Calculated properties

formula; space group; system; functional; remark; result
HfO2; Pca2_1; polar orthorhombic phase (b < c < a), resolved shear on (001) in [100], other stresses zero; PBEsol; "the same calculation in r2SCAN missed its lab check; the functionals may not fail in the same way"; theoretical shear strength at the first true-stress peak 6.22 GPa
amorphous In-Ga-Zn-O (In:Ga:Zn = 2:3:1); -; "O atom (bonded to 2 In, 1 Ga and 1 Zn; 2.97 Å from the defect) at an O vacancy (charge +2; the missing O was bonded to 1 In and 2 Ga; nearest metals Ga at 2.2 Å, In at 2.2 Å, Ga at 2.8 Å, Zn at 3.0 Å and In at 3.1 Å)"; r2SCAN; "such values missed their lab check; a learned potential made the glass"; "¹⁷O NMR quadrupolar coupling parameter C_Q -3.31 MHz; quadrupole asymmetry parameter η 0.54"
m-HfO2(-111) fluorinated to 18.3 F per nm²; -; "reaction Hf* + 4 F* + H(Me2amd)(g) → Hf vacancy + HfF3(Me2amd)(g) + HF(g) (Me2amd = N,N'-dimethylacetamidinate) at a top Hf atom (originally bonded to 6 F; already out on the surface, 6.3 Å from its lattice site), rebuilt surface, 1.31 nm² simulation cell"; RPBE//r2SCAN+rVV10; "r2SCAN+rVV10 missed its lab check on which materials etch; the surface has many rebuilt forms, and lower ones may exist; the surface is metastable, as it has a lower form"; overall reaction energy per atom removed 1.36 eV
amorphous Ti45Si30O25; -; melt-quenched; PBEsol; a learned potential made the glass; "separation of the closest pair of O atoms 2.29 Å; shortest O–Si nearest-neighbor distance 2.37 Å; shortest O–Ti nearest-neighbor distance 1.83 Å; separation of the closest pair of Si atoms 2.30 Å; shortest Si–Ti nearest-neighbor distance 2.43 Å; separation of the closest pair of Ti atoms 2.49 Å"
zircon (O4SiZr); -; lanthanum-for-zirconium substitution complexed with an oxygen vacancy, minimum-energy configuration at every charge state; DD-r2SCAN; not checked against measurements; "(-/2-) charge transition level above the VBM 7.01 eV; pressure coefficient of the (-1/-2) charge transition level with respect to the valence band edge 18 meV/GPa; d[EC − ε(-1/-2)]/dP 9 meV/GPa"
Ru(acac)2(CO)2 adsorbed on Ru(0001) precovered with 5.7 NH per nm²; -; 1.59 nm² cell, acac: acetylacetonate; rev-vdW-DF2; this method missed its lab check on clean surfaces; change in adsorption energy relative to the clean surface (positive = weaker binding) 0.57 eV
clean Ge(001)-2×1; -; "reaction Ga(C2H5)3(g) → Ga(C2H5)2* + C2H5* (dissociative adsorption; the two halves go to the two atoms of one dimer) at whichever two nearby dimer atoms give the lowest path (bare Ge and bare Ge), 2.56 nm² cell"; rev-vdW-DF2//r2SCAN+rVV10; not checked against measurements; "adsorption energy before reaction (negative if bound) -1.04 eV; reaction energy ΔE, separated reactants → product -1.96 eV; reaction energy ΔE, separated reactants → product, at the most favorable site found -2.05 eV"
adsorbed (CH3)3CNH2 on Ir(111) bearing 1.9 preadsorbed 1,1,1,5,5,5-hexafluoroacetylacetonate (hfac) groups per nm²; -; 1.61 nm² cell, hfac: hexafluoroacetylacetonate; optB88-vdW//rev-vdW-DF2; the same calculation in rev-vdW-DF2 missed its lab check on clean surfaces; binding energy to the surface (negative if bound) -2.10 eV
H–Si(100)(2×1) with one Si–H bond per dimer atom; -; "O atom (in C6H14O3V; bonded to C and V; one of 2 alike) of the adsorbed product of the step Si-H* + VO(OiPr)3 → Si-VO(OiPr)2* + iPrOH, surface coverage 0.85 nm⁻²"; r2SCAN on r2SCAN+rVV10 geometries; the product may have lower forms; Bader charge on O in the ground state -1.08 e
amorphous Ga-Zn-O with Ga:Zn = 5:1; -; "Ga atom (bonded to 5 O; 3.84 Å from the defect) at an O vacancy holding one H (charge +1; as H on metal; the missing O was bonded to 3 Ga; nearest metals Ga at 1.9 Å, Ga at 2.0 Å, Ga at 2.1 Å, Ga at 3.0 Å and Ga at 3.5 Å)"; LAK on r2SCAN geometries; "such values missed their lab check; a learned potential made the glass"; ⁷¹Ga C_Q -20.3 MHz
rutile TiO2; P42/mnm; Mg on Ti's site next to Mg on Ti's site, charge -1, spin 1/2, about C1 symmetry, nucleus: O with 3 Ti at 1.90 to 2.01 Å, 2.53 Å from the atom with the most spin; r2SCAN on HSE06 geometries; "this charge is never the stable one; in a test radical the isotropic part was over 25% off the all-electron value"; "¹⁷O A_iso -3.86 MHz; A_dip(¹⁷O) (A∥ = A_iso + 2A_dip) -2.96 MHz"
periodic bulk crystal of CaF2; Fm-3m; etch reaction CaF2(s) + 2 HI(g) → CaI2(g) + 2 HF(g); rev-vdW-DF2//r2SCAN+rVV10; only r2SCAN+rVV10 has a lab check's verdict; overall reaction energy per atom removed 3.81 eV
aqueous-phase reaction InCl2(H2O)-NHIn(OH)2(H2O) + H2O2 breaking the In-N bond but not the O-O bond of H2O2 (cluster model of InN); -; microsolvated by 3 extra waters, 1 mol/L etchant, metal binds the entering ligand first; ωB97M-V/C-PCM//B3LYP-D4; "this method missed its lab check; the change with temperature is unreliable; the metal has fewer neighbors than in many solids, so may react far more easily than its film; the metal may hold too few waters; ωB97M-V's barriers on metals are below measured ones; forms with a further bridge, which can be much lower, were left out"; log10 of the Eyring rate constant per bond (s⁻¹) at 80 °C and 1 M etchant 3.6
amorphous Ga-Zn oxide (Ga:Zn = 1:5); -; "O vacancy holding one H (charge 0; as H on metal; the missing O was bonded to 2 Ga and 1 Zn; nearest metals Ga at 1.8 Å, Ga at 1.8 Å, Zn at 1.9 Å, Zn at 3.3 Å and Zn at 3.4 Å)"; r2SCAN; "not checked against measurements; a learned potential made the glass; it may ionize in a larger cell; this form is never the stable one in HSE06"; "second-moment width √M2 of the full In, Ga and H ESR hyperfine envelope 116.0 mT; residual In, Ga and H hyperfine-induced ESR width without the dominant nucleus (SD of the full spectrum about its centre) 3.1 mT; effective fraction of the ~150-atom cell over which the spin is delocalised (participation ratio) 0.031"
short-circuited WN(0001)/ZrO2(001)/WN(0001) capacitor with a polar Pca2_1 film and N-terminated electrodes; -; single-domain slab with 8 cation planes, WN in the NiAs structure strained to fit it, atomically abrupt interfaces, polarization measured from the cubic fluorite structure; LDA on r2SCAN+rVV10 geometries; "the same calculation in r2SCAN+rVV10 missed its lab check; the electrode is strained by up to 6.8%; an electrode reconstructed; includes any change in the interface's bonding"; ΔφBn on switching P from pointing toward the electrode to pointing away from it -1.96 eV
initially bare rutile GeO2(110), after adsorbing 0.9 HCl per nm²; -; reaction HCl(g) → HCl(surface, split or whole), 1.07 nm² cell; RPBE//r2SCAN+rVV10; "not checked against measurements; sensitive to the slab's thickness"; integral reaction energy at this coverage, averaged from zero coverage -0.93 eV
Al4AsSb3; P-43m; carbon-for-aluminum substitution, ordered phase of the alloy; DD-RSH-CAM; this method missed its lab check on levels; "zero-phonon line (ZPL) for hole capture at q = 0 0.78 eV; Franck–Condon shift for hole capture at charge 0 0.16 eV; average vibrational quantum for hole capture by a center of charge 0 27 meV; lower bound on the electron–phonon coupling strength (Huang–Rhys S) for hole capture at defect charge 0 5.8; classical barrier ΔEb for non-radiative hole capture in the 0 charge state 0.64 eV; luminescence band maximum for radiative capture of a hole by the defect with charge 0 0.63 eV"
Cl* on Br-precovered, Si-terminated tetragonal WSi2(112) (6.4 Br/nm²); -; lateral cell area: 1.24 nm²; rev-vdW-DF2; "this method missed its lab check on clean surfaces; the surface itself rearranges; the layer rearranges into a higher form than its reference, and a lower one may exist; the layer has a lower arrangement that the search missed"; "binding energy to the surface (negative if bound) -3.21 eV; change in adsorption energy relative to the clean surface (positive = weaker binding) 0.60 eV"
alpha-cristobalite SiO2 (101) surface carrying 4.9 × 10¹⁴ single silanols/cm²; -; loss peak (mostly the antisymmetric Si-O stretch of O bonded to two Si) in the infrared difference spectrum (after less before, reacting groups only, field normal to the surface, 20 cm-1 line width) of the step O-SiMe3* + AlMe2(OiPr) → O-AlMe(OiPr)* + SiMe4 (earlier: SiMe3(NMe2) binds at O-H and loses NMe2 as HNMe2), A_cell = 1.6 nm²; r2SCAN+rVV10; "not checked against measurements; the product may have lower forms"; integrated IR intensity of a single line as high as the loss peak, per cell 340 km/mol
the gas-phase protolysis WO(CH3O)Cl3 + CH3OH → WO(CH3O)2Cl2 + HCl; -; -; ωB97M-V//ωB97X-D3(BJ); this method missed its lab check on activation energies; H(TS) − H(separated reactants) at 298 K on the singlet (S = 0) surface -12.8 kJ/mol
C on O's site with added H near the interface of amorphous Al2O3 on amorphous InGaZn4O7; -; 6.6 Å into the amorphous InGaZn4O7 from interface 1; HSE06; "one site in one model; a metastable level; includes a wider rearrangement of the stack; this method missed its lab check"; +4/+3 CTL referenced to the VBM of amorphous InGaZn4O7 1.19 eV
P-doped amorphous SiO2 (PSG) with eight Si atoms for every P atom (simulation cell Si32P4O74); -; reaction P=O + HCl → P(Cl)-OH of one molecule with one P=O bond, lowest among the bonds of this kind examined; r2SCAN+rVV10; "this method missed its lab check on reaction energies; the glass is a bond-switching model"; product-state energy with the free molecule plus empty glass as the zero of energy (negative = more stable) 0.63 eV
exchange reaction BBr(CH3)2(g) + Al(CH3)3(g) → B(CH3)3(g) + Al(CH3)2Br(g); -; -; ωB97M-V//ωB97X-D3(BJ); not checked against measurements; "enthalpy of reaction at 298 K -85.6 kJ/mol; Gibbs free energy change for the reaction at 100 °C and 1 bar -83.1 kJ/mol; Gibbs free energy change for the reaction at 200 °C and 1 bar -82.2 kJ/mol; Gibbs free energy change for the reaction at 300 °C and 1 bar -81.2 kJ/mol; Gibbs free energy change for the reaction at 400 °C and 1 bar -80.1 kJ/mol"
amorphous Ga-Zn-O with Ga:Zn = 2:1; -; O atom (bonded to 3 Ga at 1.87 to 1.95 Å), defect-free quenched configuration #4; HSE06 on r2SCAN geometries; "such values missed their lab check; a learned potential made the glass"; ¹⁷O NMR quadrupolar coupling parameter C_Q 6.50 MHz
GaP; -; copper-for-gallium substitution, charge 0, spin 1, about C3v symmetry, nucleus: Ga with 4 P at 2.34 to 2.37 Å, 3.8 Å from the atom with the most spin, mean of 3 alike; r2SCAN on HSE06 geometries; sensitive to the k-mesh; spin density integrated over the atom's Voronoi cell 0.011 electrons
HfO4Si; I4_1/amd; fluorine-for-oxygen substitution complexed with an yttrium-for-hafnium substitution, charge -1, spin 1/2, about Cs symmetry, nucleus: Y with 7 O at 2.20 to 2.37 Å and 1 F at 2.34 Å, part of the defect, 4.19 Å from the atom with the most spin; DD-PBE0 on HSE06 geometries; "this charge is never the stable one; the isotropic part lacks core polarization"; "A_iso(⁸⁹Y) -0.07 MHz; axial component b of the ⁸⁹Y hyperfine tensor (where A∥ = a + 2b) -0.02 MHz"
4H-CSi; -; boron-for-carbon substitution complexed with a phosphorus-for-carbon substitution, polytype 4H, defect charge 0, on two C sites with C–Si distances of 1.89 Å (×4) and 1.88–1.90 Å (×4), respectively; r2SCAN; -; "mean QTAIM charge q(C) of 5 atoms 4.1 Å from the centre of the defect -2.73 e; Bader charge of one Si atom 4.5 Å from the defect center 2.73 e; Bader charge of one C atom 4.7 Å from the defect center -2.74 e"
clean β-Si3N4(10-10) slab; -; "C atom (in CH3; bonded to 3 H, and to Si of the surface; one of 2 alike) of reacted InMe3 (split into CH3In (on N) and 2 × CH3 (on Si)), surface coverage 0.76 nm⁻²"; r2SCAN on r2SCAN+rVV10 geometries; other products may be lower; "Bader charge on C in the ground state -0.73 e; atoms-in-molecules (AIM) charge on C with the core vacancy present and its charge counted -1.44 e; core-hole-induced increase in the adsorbate's Bader electron count (overestimates CT) 0.22; difference between the highest and lowest initial-state C 1s shifts of like atoms 0.18 eV"
amorphous In-Ga oxide (In:Ga = 3:1); -; "O atom (neighbours Ga at 1.83 Å (which has 5 O), Ga at 1.99 Å (6 O), In at 2.14 Å (5 O), In at 2.36 Å (5 O); 2.85 Å from the defect) at an O vacancy (charge 0; the missing O was bonded to 4 In; nearest metals In at 1.7 Å, In at 2.3 Å, In at 2.6 Å, In at 2.7 Å and Ga at 2.9 Å), 1 eV broadening, energy scale calibrated to ZnO's measured peak"; LAK with a full core hole on r2SCAN geometries; "not checked against measurements; a learned potential made the glass; it may ionize in a larger cell"; "O K-edge XANES peak height (absolute cross section, peak 1 of 3) 1.01 Mb; O K-edge XANES peak height (absolute cross section, 2nd of 3 peaks) 0.88 Mb; O K-edge XANES peak cross-section (peak 3 of 3) 0.60 Mb"
amorphous In-Zn-O with In:Zn = 1:2; -; "O atom (neighbours Zn at 1.88 Å (which has 3 O), In at 2.16 Å (5 O), In at 2.23 Å (6 O), In at 2.51 Å (6 O); 2.62 Å from the defect) at an O vacancy (charge +2; the missing O was bonded to 2 In and 2 Zn; nearest metals In at 2.2 Å, Zn at 2.3 Å, Zn at 2.4 Å, In at 2.6 Å and Zn at 3.4 Å), broadening of 1 eV, energy axis shifted so the ZnO peak matches experiment"; r2SCAN with half a core hole; "such values missed their lab check; a learned potential made the glass; includes a lasting rearrangement of the glass"; "O K-edge onset energy (σ = 0.25 Mb) 530.71 eV; center of gravity of the O K-edge absorption from 528 to 548 eV 538.42 eV; energy position of peak 1 of 4 in the O K-edge X-ray absorption near-edge structure 532.9 eV; position of the 2nd of 4 oxygen K-edge absorption peaks 537.1 eV; hν at O K-edge XAS peak 3 of 4 538.8 eV; energy position of peak 4 of 4 in the O K-edge X-ray absorption near-edge structure 544.3 eV"
wurtzite AlN; P63mc; Mn on Al's site, net spin 3 μB at charge +1 and 4 μB at charge 0; HISS; such values missed their lab check; emission FWHM at 0 K for electron capture in charge state +1 0.67 eV
aluminum and molybdenum co-doped Hf0.5Zr0.5O2, monoclinic P21/c polymorph, 12.5% and 6.25% of cation sites respectively; -; zero stress, one Hf13Zr13Al4Mo2O64 special quasirandom structure (SQS); r2SCAN+rVV10; -; "lattice parameter β of the monoclinic cell 98.5 degrees; cell volume divided by the number of cation sites 33.94 Å3"